hexagonal La2O3 [P-3m1], Y(La)-V(O) pair, charge -1, spin 1/2, on the O site with 6 La at a mean 2.73 Å, about C1 symmetry, nucleus: La with 7 O at 2.36 to 2.84 Å, with the most spin by PBEsol on HSE06 geometries (remark: this charge is never the stable one; the defect's images may have set the spin's place) => net spin on the atom (in its Voronoi cell) 0.076 electrons
4H-SiC, Ga(Si)-O(C) pair, 4H polytype, charge 0, spin 1/2, on the hexagonal site of Si and the quasi-cubic site of C, about C1 symmetry, nucleus: Si with 4 C at 1.84 to 1.89 Å, 3.15 Å from the atom with the most spin by DD-PBE0 on HSE06 geometries => net spin on the atom (in its Voronoi cell) 0.017 electrons
monoclinic HfO2 [P21/c], Ba(Hf)-W(Hf) pair, charge -2, spin 1, about C1 symmetry, nucleus: W with 7 O at 1.94 to 2.27 Å, part of the defect and with the most spin by DD-PBE0 on HSE06 geometries => net spin on the atom (in its Voronoi cell) 1.460 electrons
corundum (Al2O3), C(O)-Si(Al) pair, charge +1, spin 1, about C1 symmetry, nucleus: Si with 5 O at 1.78 to 1.92 Å and 1 C at 1.83 Å, part of the defect, 1.83 Å from the atom with the most spin by DFT-HSE06 => net spin on the atom (in its Voronoi cell) 0.006 electrons, net s spin on the atom (in its PAW sphere) -0.008 electrons, net p spin on the atom (in its PAW sphere) -0.010 electrons, net d spin on the atom (in its PAW sphere) 0.007 electrons
beta-Si3N4, Hf(Si)-V(N) pair, charge -2, spin 1/2, on the N site with 3 Si at a mean 1.74 Å, about Cs symmetry, nucleus: Si with 4 N at 1.68 to 1.76 Å, 3.06 Å from the atom with the most spin by DD-PBE0 on HSE06 geometries => net spin on the atom (in its Voronoi cell) 0.059 electrons
monoclinic ZrO2 [P21/c], La on Zr's site next to Ti on Zr's site, charge -2, spin 1/2, about C1 symmetry, nucleus: Zr with 7 O at 2.06 to 2.23 Å, 3.27 Å from the atom with the most spin by PBEsol on HSE06 geometries => net spin on the atom (in its Voronoi cell) 0.000 electrons
ordered Hf0.5Zr0.5O2 [Pc], W(Hf)-H(i) pair, polar orthorhombic phase, Hf and Zr in alternate (001) planes, charge -2, spin 1/2, about C1 symmetry, nucleus: Zr with 7 O at 2.03 to 2.35 Å, 3.76 Å from the atom with the most spin by DFT-HSE06 => net spin on the atom (in its Voronoi cell) 0.005 electrons, net s spin on the atom (in its PAW sphere) 0.001 electrons, net d spin on the atom (in its PAW sphere) 0.004 electrons
Si2N2O [Cmc21], C on N's site next to C on N's site, charge 0, spin 1, about C1 symmetry, nucleus: Si with 1 O at 1.63 Å, 2 N at 1.72 to 1.73 Å and 1 C at 1.81 Å, 1.81 Å from the atom with the most spin by DD-PBE0 on HSE06 geometries => net spin on the atom (in its Voronoi cell) 0.017 electrons
rutile SnO2, Ca(Sn) center, charge -1, spin 1/2, about Cs symmetry, nucleus: Sn with 6 O at 1.99 to 2.08 Å, 4.77 Å from the atom with the most spin by DD-PBE0 on HSE06 geometries => net spin on the atom (in its Voronoi cell) 0.000 electrons
diamond cubic Si [Fd-3m], Pt on Si's site next to Se on Si's site, charge 0, spin 1, about C3v symmetry, nucleus: Se with 3 Si at 2.42 Å and 1 Pt at 2.50 Å, part of the defect, 2.5 Å from the atom with the most spin by DFT-HSE06 (remark: the ground state is unsure; sensitive to the k-mesh) => net spin on the atom (in its Voronoi cell) 0.036 electrons, net s spin on the atom (in its PAW sphere) -0.002 electrons, net p spin on the atom (in its PAW sphere) -0.013 electrons, net d spin on the atom (in its PAW sphere) 0.011 electrons
zircon-type HfSiO4, F(O)-Ti(Hf) pair, charge -1, spin 1, about Cs symmetry, nucleus: Si with 4 O at 1.60 to 1.63 Å, 3.51 Å from the atom with the most spin by r2SCAN on HSE06 geometries => net spin on the atom (in its Voronoi cell) 0.006 electrons
diamond-cubic Ge [Fd-3m], interstitial C, at the measured lattice, charge +1, spin 1/2, about C2v symmetry, nucleus: Ge with 4 Ge at 2.39 to 2.45 Å, 3.53 Å from the atom with the most spin, mean of 2 alike by PBEsol on HSE06 geometries => net spin on the atom (in its Voronoi cell) 0.037 electrons
zincblende Si0.5Ge0.5, Cr(Si) center, an ordered alloy, charge -1, spin 3/2, about C3v symmetry, nucleus: Ge with 4 Si at 2.40 to 2.41 Å, 6.06 Å from the atom with the most spin, mean of 6 alike by DD-PBE0 on HSE06 geometries (remark: may be spin-contaminated) => net spin on the atom (in its Voronoi cell) -0.012 electrons
cubic diamond (C), Ru(C) center, charge +1, spin 1/2, about D2d symmetry, nucleus: C with 4 C at 1.53 to 1.55 Å, 3.92 Å from the atom with the most spin, mean of 4 alike by r2SCAN on HSE06 geometries (remark: not a gapped ground state in this method) => net spin on the atom (in its Voronoi cell) 0.006 electrons